| crystal | system | functional | remark | result |
|---|---|---|---|---|
| a-SiO2 with an OH site density of 4.1 sites/nm² | reaction O-H* + Y(MeCp)3 → O-Y(MeCp)2* + MeCpH (Y(MeCp)3 = tris(methylcyclopentadienyl)yttrium), in-plane cell area 1.45 nm² | r2SCAN+rVV10 | this method missed its lab check on barriers; one patch of a glass that a learned potential made; the slab has a lower form | activation barrier (from the adsorbed state) 0.54 eV; transition-state energy (relative to the separated reactants) -0.87 eV |
| hydroxylated wurtzite ZnO(0001), with 5.6 bridging OH per nm² | MoO2Cl2 adsorbed on a full inhibitor layer of (dimethylamino)trimethylsilane (bound by SiMe3(NMe2) + H* → SiC3H9* + C2H7N; 2.8 per nm²), less one molecule per cell,, 1.44 nm² cell | rev-vdW-DF2//r2SCAN+rVV10 | not checked against measurements; includes a rearrangement of the surface; the polar slab has an unscreened field | molecular adsorption energy (negative if bound) -2.00 eV |
| Ge(100)-(2×1), with one H on each dimer atom | reaction Ge-H* + SiHCl3 → Ge-Cl* + SiH2Cl2, 1.28 nm² cell | r2SCAN+rVV10 | not checked against measurements | reaction energy (from the separated reactants to the adsorbed products) -0.09 eV; reaction energy (from the separated reactants to the separated products) 0.17 eV; desorption energy of the gaseous product 0.25 eV |
| Ru(0001) (clean surface) | tricarbonyl(trimethylenemethane)ruthenium adsorbed on a full inhibitor layer of (3-aminopropyl)triethoxysilane (bound by APTES → SiC9H22NO3* + ½ H2; 1.3 per nm²), less one molecule per cell,, in-plane cell area 1.57 nm² | transition-state theory on r2SCAN+rVV10 | not checked against measurements; with estimated vibrations | Arrhenius activation energy of molecular desorption (250 °C) 1.16 eV; log10 of the prefactor of molecular desorption in s⁻¹ (250 °C) 18.2; log10 of the rate constant of molecular desorption in s⁻¹ (150 °C) 4.3; log10 of the rate constant of molecular desorption in s⁻¹ (250 °C) 7.0; log10 of the rate constant of molecular desorption in s⁻¹ (350 °C) 8.8 |
| W(110) (clean surface) | HfCl4 adsorbed on a full inhibitor layer of (3-aminopropyl)triethoxysilane (bound by APTES → SiC7H18NO2* + C2H5O*; 1.3 per nm²), in-plane cell area 1.48 nm² | transition-state theory on optB88-vdW//r2SCAN+rVV10 | not checked against measurements; the adsorbed precursor has a lower state, perhaps behind a barrier; the reference layer relaxed to a lower form; with estimated vibrations | Arrhenius activation energy of molecular desorption (250 °C) 0.53 eV; log10 of the rate constant of molecular desorption in s⁻¹ (150 °C) 10.2; log10 of the rate constant of molecular desorption in s⁻¹ (250 °C) 11.4; log10 of the rate constant of molecular desorption in s⁻¹ (350 °C) 12.2 |
| Cu(111) (clean surface) | reaction Co(CO)3(NO) → Co(CO)3* + NO* at a full inhibitor layer of butanethiol (bound by BuSH → C4H9S* + ½ H2; 6.1 per nm²), 1.48 nm² periodic slab, gas held at 10 Pa | transition-state theory on rev-vdW-DF2//r2SCAN+rVV10 | not checked against measurements; from a constrained structure, not a true saddle; the inhibitors move aside, over an unknown barrier; with estimated vibrations | Arrhenius activation energy of the reaction from the adsorbed state (250 °C) 3.51 eV; log10 of the rate constant of the reaction from the adsorbed state in s⁻¹ (250 °C) -21.6; log10 of the reaction probability per collision (250 °C) -36.6 |
| hydroxylated rutile SnO2(110), with 4.7 terminal OH and 4.7 bridging OH per nm² | reaction Ru(tmm)(CO)3 → Ru(tmm)(CO)2* + CO (Ru(tmm)(CO)3 = tricarbonyl(trimethylenemethane)ruthenium), 1.29 nm² cell | r2SCAN+rVV10 | this method missed its lab check on barriers; sensitive to the slab's thickness | activation barrier (from the adsorbed state) 1.66 eV; transition-state energy (relative to the separated reactants) 1.10 eV |
| a-HfO2 with an OH site density of 6.7 sites/nm² | reaction [C5HF6O2]* + HfCl4 → Cl* + [C5HF6O2]HfCl3* at a full inhibitor layer of hexafluoroacetylacetone (enol) (bound by Hhfac + OH* → C5HO2F6* + H2O; 2.5 per nm²), less one molecule per cell,, 1.19 nm² periodic slab, gas held at 10 Pa | transition-state theory on optB88-vdW//r2SCAN+rVV10 | not checked against measurements; a lower path may exist; from a constrained structure, not a true saddle; one patch of a glass that a learned potential made; the reference layer relaxed to a lower form; the top may be a constrained point on the way into the layer; the top of the way in, as none of the reaction's own was located; with estimated vibrations | log10 of the rate constant of the reaction from the adsorbed state in s⁻¹ (250 °C) 5.5 |
| a-Si3N4 surface bearing 4.3 NH2 groups and 4.3 NH groups per nm² | reaction [C6H5O]* + Ru(EtCp)2 → EtCp* + [C6H5O]Ru(EtCp) (Ru(EtCp)2 = bis(ethylcyclopentadienyl)ruthenium) at a full inhibitor layer of phenol (bound by phenol → C6H5O* + H*; 1.7 per nm²), in-plane cell area 1.16 nm² | rev-vdW-DF2//r2SCAN+rVV10 | not checked against measurements; from a constrained structure, not a true saddle; its edge-sharing tetrahedra may be unusually reactive; one patch of a glass that a learned potential made; the slab has a lower form | transition-state energy (relative to the separated reactants) 4.52 eV; activation barrier (from the adsorbed state) 5.48 eV |
| Mo(110) (clean surface) | reaction [C4H11O3Si]H* + MoO2Cl2 → [C4H11O3Si]MoO2Cl* + HCl at a full inhibitor layer of butyltrihydroxysilane (bound by Si(nBu)(OH)3 → SiC4H11O3* + ½ H2; 5.2 per nm²), 1.54 nm² periodic slab, gas held at 10 Pa | transition-state theory on r2SCAN+rVV10 | not checked against measurements; from a constrained structure, not a true saddle; the reference layer relaxed to a lower form; the top may be a constrained point on the way into the layer; with estimated vibrations | log10 of the reaction probability per collision (400 °C) -9.4 |
| native-oxide model for ruthenium consisting of a disordered RuO2 layer on Ru(0001) with 3.8 OH per square nanometre | reaction Mo(NMe2)4 → C8H23MoN4* + H* (by C-H scission; Mo(NMe2)4 = tetrakis(dimethylamido)molybdenum), in-plane cell area 1.57 nm² | optB88-vdW//r2SCAN+rVV10 | not checked against measurements; a structure isn't fully relaxed; its electronic state is in doubt; one patch of a glass that a learned potential made | reaction energy (from the separated reactants to the adsorbed products, with the surface annealed) -2.97 eV |
| clean TiN(100) surface | reaction Ru(EtCp)(NC4H4) → C11H12NRu* + H* (by C-H scission, on the surface's metal atoms; Ru(EtCp)(NC4H4) = (ethylcyclopentadienyl)(pyrrolyl)ruthenium) at a full inhibitor layer of aniline (bound by aniline → C6H6N* + ½ H2; 4.5 per nm²), 1.78 nm² periodic slab, gas held at 10 Pa | transition-state theory on rev-vdW-DF2//r2SCAN+rVV10 | not checked against measurements; from a constrained structure, not a true saddle; its electronic state is in doubt; the final products' energy is unknown; the inhibitors move aside, over an unknown barrier; with estimated vibrations | log10 of the net rate per site in s⁻¹, ignoring competing reactions (150 °C) -51.8; log10 of the net rate per site in s⁻¹, ignoring competing reactions (250 °C) -42.1; log10 of the net rate per site in s⁻¹, ignoring competing reactions (350 °C) -35.5 |
| hydroxylated monoclinic ZrO2(-111), with 4.5 bridging OH per nm² | reaction O-H* + MoO2(acac)2 → O-MoO2(acac)* + Hacac (MoO2(acac)2 = bis(acetylacetonato)dioxomolybdenum), 1.33 nm² cell, gas at 10 Pa | transition-state theory on HSE06-D3(BJ)//r2SCAN+rVV10 | r2SCAN+rVV10 missed its lab check on sticking probabilities; includes a rearrangement of the surface; with estimated vibrations | log10 of the net rate per site in s⁻¹, ignoring competing reactions (150 °C) 4.0; log10 of the net rate per site in s⁻¹, ignoring competing reactions (250 °C) 4.1; log10 of the net rate per site in s⁻¹, ignoring competing reactions (350 °C) 4.1; log10 of the net rate per site in s⁻¹, ignoring competing reactions (450 °C) 4.0 |
| bare Rh(111) | bis(ethylcyclopentadienyl)ruthenium adsorbed on a full inhibitor layer of aniline (bound by aniline → C6H6N* + ½ H2; 3.0 per nm²), less one molecule per cell,, 0.99 nm² cell | transition-state theory on r2SCAN+rVV10 | not checked against measurements; r2SCAN+rVV10's magnetism here may be an artefact; with estimated vibrations | Arrhenius activation energy of molecular desorption (250 °C) 1.06 eV; log10 of the prefactor of molecular desorption in s⁻¹ (250 °C) 18.2; log10 of the rate constant of molecular desorption in s⁻¹ (150 °C) 5.6; log10 of the rate constant of molecular desorption in s⁻¹ (250 °C) 8.0; log10 of the rate constant of molecular desorption in s⁻¹ (350 °C) 9.7 |
| Si(100)-(2×1) with two H per dimer, one on each dimer atom | reaction Si-H* + Ru(acac)2(CO)2 → Si-Ru(acac)(CO)2* + Hacac (Ru(acac)2(CO)2 = bis(acetylacetonato)dicarbonylruthenium), 2.36 nm² periodic slab, gas held at 10 Pa | transition-state theory on optB88-vdW//r2SCAN+rVV10 | r2SCAN+rVV10 missed its lab check on sticking probabilities; the saddle may be that of another motion | Arrhenius activation energy of the reaction from the adsorbed state (250 °C) 1.42 eV; log10 of the rate constant of the reaction from the adsorbed state in s⁻¹ (250 °C) -0.8; log10 of the reverse rate constant in s⁻¹ (250 °C) 0.5; log10 of the reaction probability per collision (250 °C) -13.0 |
| bare amorphous Al2O3 | reaction Ru(PhEt)(Et-chd) → Ru(PhEt)* + Et-chd (Ru(PhEt)(Et-chd) = (1-ethyl-1,4-cyclohexadiene)(ethylbenzene)ruthenium), 1.11 nm² cell, gas at 10 Pa | transition-state theory on rev-vdW-DF2//r2SCAN+rVV10 | this method missed its lab check on desorption; one patch of a glass that a learned potential made | Arrhenius activation energy of desorption of the gaseous product (250 °C) 0.76 eV; log10 of the rate constant of desorption of the gaseous product in s⁻¹ (250 °C) 9.4 |